DFT results

Crystal	Symmetry	Case	Method	Remark	Formation energy [eV]
BaSr₄Ca₄	I4/mmm	neutral barium on the calcium site, pure-element reservoirs, 27-atom supercell	HSE06	doubtful: it includes the strain energy of another functional's geometry	0.15
In₇PAs₄Sb₂	P1	neutral native arsenic interstitial, pure-element reservoirs, 28-atom supercell	HSE06	doubtful: it includes the strain energy of another functional's geometry	3.03
Mg2Au2Ag	P4/mbm	neutral Au-on-Mg antisite, 30-atom cell, from the pure elements	LDA	doubtful: it includes the strain energy of another functional's geometry	1.17
Zr₂Cu₂Ga₃	P2₁/m	neutral native gallium interstitial, pure-element reservoirs, 28-atom supercell	HSE06	doubtful: it includes the strain energy of another functional's geometry	1.15
Ti₃GeN₂	P6₃/mmc	neutral germanium monovacancy, pure-element reservoirs, 48-atom supercell	HSE06	doubtful: it includes the strain energy of another functional's geometry	1.92
CaCu2Zn2	I4/mmm	neutral Cu vacancy (6-fold site), 30-atom cell, from the pure elements	PET-MAD-S 1.6 (machine-learned potential)	-	0.50
FrKCl₂	R3̄m	neutral lithium interstitial, pure-element reservoirs, 28-atom supercell	r²SCAN	-	1.56
In₅GaSb₆	P2	neutral antimony monovacancy (next to 4 In), pure-element reservoirs, 24-atom supercell	vdW-DF3-opt1	doubtful: it includes the strain energy of another functional's geometry	2.10
Cs₃Au₂I	P4/mmm	neutral iodine monovacancy, pure-element reservoirs, 24-atom supercell	MS-B86bl	doubtful: it includes the strain energy of another functional's geometry	2.98
Hf₃Ti₂C₂N₃	R3̄m	neutral titanium on the hafnium site (next to 6 C), pure-element reservoirs, 40-atom supercell	SevenNet-l3i5 (machine-learned potential)	-	0.17
SrMg₅Bi₄	P3̄m1	neutral magnesium monovacancy (6-fold site), pure-element reservoirs, 40-atom supercell	PBEsol	-	1.42
AgZn₇Ga₄	P3̄m1	neutral zinc monovacancy (site 2 of 4), pure-element reservoirs, 48-atom supercell	r²SCAN	doubtful: the cell may not be fully relaxed	0.41
indium zinc sulfide	-	neutral zinc monovacancy in a sheet, pure-element reservoirs, 28-atom supercell	BLYP	doubtful: it includes the strain energy of another functional's geometry	3.76
Nb3V2C2N3	P3m1	neutral V-on-Nb antisite (site 3 of 3), 40-atom cell, from the pure elements	HSE06	doubtful: it includes the strain energy of another functional's geometry	0.39
Ir₃PtAl₄	P4/mmm	neutral aluminum monovacancy (13-fold site), pure-element reservoirs, 32-atom supercell	TPSS	doubtful: it includes the strain energy of another functional's geometry	2.40
ZrTi2GeO8	C222	neutral Ti-on-Zr antisite, 72-atom cell, from the pure elements	HSE06	doubtful: two programs disagree under PBEsol	0.78
Ti5Ta2Pd	Fmm2	neutral Ti vacancy (site 1 of 3), 32-atom cell, from the pure elements	SevenNet-l3i5 (machine-learned potential)	doubtful	1.08
MgHfNi₂Bi₂	Fdd2	neutral native hafnium interstitial, pure-element reservoirs, 24-atom supercell	LDA	doubtful: it includes the strain energy of another functional's geometry	2.33
ScHfCo₄	F4̄3m	neutral cobalt monovacancy, pure-element reservoirs, 24-atom supercell	MACE-MPA-0 (machine-learned potential)	-	2.15
MgPt2Al	I4/mmm	neutral Pt vacancy, 32-atom cell, from the pure elements	PBEsol	-	2.15
Sn₅Ge₇	P2	neutral tin monovacancy (site 4 of 4), 24-atom supercell, Sn-rich conditions	PBEsol	-	2.35
AgSbSe₃	C2/m	neutral selenium on the silver site, pure-element reservoirs, 30-atom supercell	LDA	-	0.59
CrPt₂Al	P4/mmm	neutral aluminum on the chromium site, pure-element reservoirs, 32-atom supercell	PBEsol	-	-1.82
Ba2OsH6	Fm-3m	neutral H vacancy, 36-atom cell, from the pure elements	SevenNet-l3i5 (machine-learned potential)	-	1.08
Al₇P₃As₄	P1	neutral arsenic on the phosphorus site (site 3 of 3), pure-element reservoirs, 28-atom supercell	revTPSS	doubtful: it includes the strain energy of another functional's geometry	0.28
BaMg₁₁Zn	P1̄	neutral magnesium monovacancy (next to 2 Ba, 9 Mg and 1 Zn), pure-element reservoirs, 26-atom supercell	MACE-MPA-0 (machine-learned potential)	-	0.82
Zr₂MoAu	P4/mmm	neutral molybdenum monovacancy, pure-element reservoirs, 32-atom supercell	AM05	doubtful: it includes the strain energy of another functional's geometry	1.84
LaBiO₂Te	I4mm	neutral bismuth on the lanthanum site, pure-element reservoirs, 25-atom supercell	SG4	-	5.07
K₂CdAsH	P2₁/m	neutral native cadmium interstitial, pure-element reservoirs, 30-atom supercell	r²SCAN	-	1.75
CaAg2SnS4	I-42m	neutral Ag vacancy, 32-atom cell, from the pure elements	r2SCAN+D3(BJ)	-	1.23
LaRh₂P₂	P3₂21	neutral hydrogen interstitial, pure-element reservoirs, 30-atom supercell	r²SCAN	-	0.58
Y₂MnSnO₆	R3	neutral oxygen monovacancy (site 2 of 2), pure-element reservoirs, 40-atom supercell	r²SCAN	-	5.31